| Compound | Space group | Case | Method | Remark | Result |
|---|---|---|---|---|---|
| cubic platinum | Fm-3m, cubic | self-supporting film (orientation (111), thickness 4.98 nm), 22 monolayers | r²SCAN on rescaled PBEsol geometries | this method missed its lab check on elements' work functions | work function 5.78 eV |
| adlayer of NH on the Si termination of Mo3Si(110) | - | periodic surface cell of 1.35 square nanometres | rev-vdW-DF2 | the surface itself rearranges | work function (11.8 per nm²) 3.18 eV; mean Bader charge per adsorbate (11.8 per nm²) -1.27 e; work function (13.3 per nm²) 3.17 eV; mean Bader charge per adsorbate (13.3 per nm²) -1.27 e; work function (14.0 per nm²) 3.20 eV; mean Bader charge per adsorbate (14.0 per nm²) -1.25 e |
| RuAl | Pm-3m | free-standing 0.75 nm thick (100) film, 5 atomic layers, both faces Al-terminated | PBEsol on rescaled r²SCAN geometries | this method missed its lab check on elements' work functions | work function 3.16 eV |
| pseudomorphic Ni film on Rh(111) | - | coverage of 1 monolayer | r²SCAN+rVV10 | the slab's magnetism may be an artefact | work function 4.58 eV; shortest distance from the first layer to substrate Rh 2.54 Å; Bader charge per atom of the first layer 0.08 e; magnitude of the top layer's Hirshfeld spin moment per atom 1.03 μB; top layer's d-band centre relative to the Fermi level -1.76 eV |
| adlayer of EtCp on Si-terminated IrSi(011) (axes b < a < c) | - | periodic surface cell of 1.57 square nanometres | rev-vdW-DF2 | - | work function (5.1 per nm²) 4.24 eV; mean Bader charge per adsorbate (5.1 per nm²) -0.60 e |
| an adlayer of atomic P on Rh(111) | - | 1.01 nm² cell | rev-vdW-DF2 | the surface itself rearranges | work function (19.9 per nm²) 4.89 eV; mean Bader charge per adsorbate (19.9 per nm²) 0.06 e |
| initially bare cubic TaN(100), after replacing 2.6 N per nm² by 3 Cl each | - | 0.77 nm² cell | r²SCAN+rVV10 | r2SCAN+rVV10's magnetism here may be an artefact; the starting surface has a lower form | work function 5.59 eV; change in work function from the unmodified surface 2.47 eV |
| cubic copper | Fm-3m, cubic | self-supporting film (orientation (111), thickness 3.1 nm), 15 atomic planes, ordered array of 9 F adatoms per nm² on the upper surface | RPBE on rescaled r²SCAN geometries | this method missed its lab check on elements' work functions | work function (mean of the top and bottom faces) 5.52 eV |
| initially bare Ir(111), after adsorbing 7.9 F per nm² | - | 0.76 nm² cell | r²SCAN+rVV10 | this method missed its lab check on level shifts | work function 7.70 eV; change in work function from the unmodified surface 2.05 eV |
| Ru | P63/mmc | free-standing 1.07 nm thick (0001) film, 5 atomic layers, with 7.9 F atoms/nm² adsorbed in an ordered layer on the top face | DFT (r2SCAN) | this method missed its lab check on elements' work functions | work function (mean of the top and bottom faces) 5.66 eV |
| tetragonal molybdenum disilicide | I4/mmm, tetragonal | free-standing [110] nanowire (d = 0.82 nm), 18 atoms per unit cell, composition Mo6Si12 | RPBE on rescaled r²SCAN geometries | this method missed its lab check on elements' work functions | work function 4.56 eV |
| initially unpassivated molybdenum (100) surface with fluorine adsorbed to an areal density of 7.6 atoms/nm² | - | in-plane supercell area: 0.79 nm2 | RPBE//r²SCAN+rVV10 | r2SCAN+rVV10 missed its lab check on level shifts; r2SCAN+rVV10's magnetism here may be an artefact | work function 5.08 eV; change in work function from the unmodified surface 1.17 eV |
| CO adsorbed on Al/Sc-terminated Al3Sc(111) | - | periodic surface cell of 1.16 square nanometres | rev-vdW-DF2 | - | work function (8.6 per nm²) 5.68 eV; mean Bader charge per adsorbate (8.6 per nm²) -0.53 e; work function (10.3 per nm²) 5.71 eV; mean Bader charge per adsorbate (10.3 per nm²) -0.53 e |
| pseudomorphic Rh film on Ir(100) | - | 2-monolayer film | r²SCAN+rVV10 | - | work function 5.18 eV; shortest distance from the first layer to substrate Ir 2.70 Å; Bader charge per atom of the first layer 0.11 e; magnitude of the top layer's Hirshfeld spin moment per atom 0.00 μB; top layer's d-band centre relative to the Fermi level -1.70 eV |
| N(CH3)2-covered Mo/N-terminated β-Mo2N(001) surface | - | periodic surface cell of 1.08 square nanometres | rev-vdW-DF2 | - | work function (6.5 per nm²) 3.05 eV; mean Bader charge per adsorbate (6.5 per nm²) -0.47 e |
| pseudomorphic Ru on Rh(100) | - | 2 monolayers | r²SCAN+rVV10 | - | work function 4.92 eV; shortest distance from the first layer to substrate Rh 2.71 Å; Bader charge per atom of the first layer 0.15 e; magnitude of the top layer's Hirshfeld spin moment per atom 0.00 μB; top layer's d-band centre relative to the Fermi level -1.49 eV |
| single-atom Re on a suspended graphene sheet with a 4O-substituted divacancy rim | - | adatom at its adsorption site, supercell with 70 sheet atoms | r²SCAN+rVV10 | - | work function (on the atom's side) 3.94 eV |
| cubic aluminum | Fm-3m, cubic | free-standing [100] nanowire (d = 0.55 nm), 6 atoms per period | PBEsol on rescaled r²SCAN geometries | this method missed its lab check on elements' work functions; partly reconstructed from the ideal cut | work function 3.77 eV |
| pseudomorphic Cu on clean Ti-terminated TiN(111) | - | 3-monolayer film | r²SCAN+rVV10 | the slab's magnetism may be an artefact | work function 4.48 eV; shortest distance from the first layer to substrate Ti 2.66 Å; Bader charge per atom of the first layer -0.54 e; magnitude of the top layer's Hirshfeld spin moment per atom 0.00 μB; top layer's d-band centre relative to the Fermi level -2.12 eV |
| pseudomorphic Fe film on Co(0001) | - | 3-monolayer film | r²SCAN+rVV10 | - | work function 5.34 eV; shortest distance from the first layer to substrate Co 2.49 Å; Bader charge per atom of the first layer 0.06 e; magnitude of the top layer's Hirshfeld spin moment per atom 2.80 μB; top layer's d-band centre relative to the Fermi level -1.04 eV |
| one Sn atom on free-standing monolayer 1H-NbS2 with one S vacancy in the upper face | - | where it lands from above, in a periodic sheet of 47 atoms | rev-vdW-DF2 | - | work function (on the atom's side) 5.83 eV |
| an adlayer of OH on Al/Rh-terminated RhAl(110) | - | 1.01 nm² cell | rev-vdW-DF2 | lies above a mixture of thinner and denser layers in rev-vdW-DF2 | work function (5.9 per nm²) 3.53 eV; mean Bader charge per adsorbate (5.9 per nm²) -0.84 e; work function (7.9 per nm²) 4.48 eV; mean Bader charge per adsorbate (7.9 per nm²) -0.74 e |
| NiSi2 | Fm-3m | free-standing 1.24 nm thick (111) film, 12 atomic layers, both faces Si-terminated and cut 0.78 Å above the next Ni layer, with 8 O atoms/nm² adsorbed in an ordered layer on the top face | DFT (r2SCAN) | this method missed its lab check on elements' work functions | work function (mean of the top and bottom faces) 5.53 eV |
| pseudomorphic niobium on a bare ZrN (100) surface | - | 3-monolayer film | r²SCAN+rVV10 | - | work function 3.70 eV; shortest distance from the first layer to substrate N 2.21 Å; Bader charge per atom of the first layer 0.17 e; magnitude of the top layer's Hirshfeld spin moment per atom 0.00 μB; top layer's d-band centre relative to the Fermi level 0.64 eV |